Crystal	Symmetry	experimental value	Theory	Result
LiCu7Mo3O20Cl	P1	-	hybrid DFT (HSE06)	density 4.20 g/cm³
SnGaO2	R-3m	-	DFT (r2SCAN)	density 6.90 g/cm³; ΔE vs. competing phases 131 meV per atom; crystal binding energy relative to isolated atoms 4.47 eV/atom; DOS at EF 0.10 per eV per atom
RhAlSb	F-43m	-	DFT-PBEsol	density 7.45 g/cm³; DOS at EF 0.39 per eV per atom
Ti2CBi2	R-3m	-	vdW-DF-cx	density 8.93 g/cm³; ΔE vs. competing phases -20 meV per atom; DOS at EF 0.51 per eV per atom
SnBa3O5	P4/mmm	-	DFT (r2SCAN)	density 6.37 g/cm³; ΔE vs. competing phases 10 meV per atom; crystal binding energy relative to isolated atoms 5.25 eV/atom
Sc3Ni6Si2	Im-3m	-	DFT (r2SCAN)	density 6.04 g/cm³; ΔE vs. competing phases 16 meV per atom; crystal binding energy relative to isolated atoms 5.19 eV/atom; DOS at EF 0.38 per eV per atom
Al6Au2Co5	P4/mmm	-	DFT (r2SCAN)	density 8.66 g/cm³; ΔE vs. competing phases 23 meV per atom; crystal binding energy relative to isolated atoms 4.47 eV/atom; DOS at EF 0.29 per eV per atom
Au2Ir2RhPa	C2/m	-	DFT (LDA)	density 18.89 g/cm³; ΔE vs. competing phases 63 meV per atom; DOS at EF 0.58 per eV per atom
AgAsO3	F-43m	-	DFT (r2SCAN)	density 6.79 g/cm³; ΔE vs. competing phases 62 meV per atom; crystal binding energy relative to isolated atoms 3.78 eV/atom
Au3Pt4Pd2	C2/m	-	DFT (r2SCAN)	density 18.37 g/cm³; ΔE vs. competing phases 30 meV per atom; crystal binding energy relative to isolated atoms 4.58 eV/atom; DOS at EF 1.04 per eV per atom
LaBa2C10O3	Pmmn	-	DFT (r2SCAN)	density 4.23 g/cm³; ΔE vs. competing phases 2 meV per atom; crystal binding energy relative to isolated atoms 6.92 eV/atom; DOS at EF 0.17 per eV per atom
Mg16GeTe18	P3	-	r²SCAN+rVV10	density 3.90 g/cm³
BaCHF2	P-3	-	r²SCAN+rVV10	density 4.37 g/cm³; ΔE vs. competing phases 27 meV per atom; crystal binding energy relative to isolated atoms 5.38 eV/atom
ZnSCl2	P1	-	DFT (r2SCAN)	density 2.36 g/cm³; crystal binding energy relative to isolated atoms 2.76 eV/atom
wurtzite MgTe	-	density = 3.85 g/cm³ (wurtzite); MgTe (phase not stated): cohesive energy = 571 kJ/mol (heats of formation)	r²SCAN+rVV10	density 3.77 g/cm³; ΔE vs. competing phases -494 meV per atom; crystal binding energy relative to isolated atoms 3.18 eV/atom
Ni15GdBa15LiO32	P1	-	r²SCAN+U	density 6.04 g/cm³; ΔE vs. competing phases 55 meV per atom
B2 ScRh	Pm-3m	-	DFT (r2SCAN)	density 7.42 g/cm³; ΔE vs. competing phases -132 meV per atom; crystal binding energy relative to isolated atoms 5.81 eV/atom; DOS at EF 0.27 per eV per atom
Hf2TiO6	Cc	-	DFT (r2SCAN)	density 8.47 g/cm³; crystal binding energy relative to isolated atoms 7.43 eV/atom
Mg16O15	Pmmm	-	DFT (r2SCAN)	density 3.07 g/cm³; ΔE vs. competing phases 127 meV per atom; crystal binding energy relative to isolated atoms 5.01 eV/atom; DOS at EF 0.06 per eV per atom
Ti8O15	C2/m	-	DFT (r2SCAN)	density 4.00 g/cm³; ΔE vs. competing phases 6 meV per atom; crystal binding energy relative to isolated atoms 6.77 eV/atom; DOS at EF 0.16 per eV per atom
ScTaC	F-43m	-	DFT (r2SCAN)	density 8.64 g/cm³; crystal binding energy relative to isolated atoms 7.10 eV/atom; DOS at EF 0.355 per eV per atom
Hg2Hf3B4	P-3m1	-	DFT (r2SCAN)	density 13.23 g/cm³; ΔE vs. competing phases 8 meV per atom; crystal binding energy relative to isolated atoms 5.71 eV/atom; DOS at EF 0.17 per eV per atom
Re2MgN4	Pnnm	-	DFT (r2SCAN)	density 10.05 g/cm³; crystal binding energy relative to isolated atoms 5.68 eV/atom
AgYSe	Pnma	-	r²SCAN+rVV10	density 6.48 g/cm³; ΔE vs. competing phases 248 meV per atom; crystal binding energy relative to isolated atoms 4.54 eV/atom; DOS at EF 0.03 per eV per atom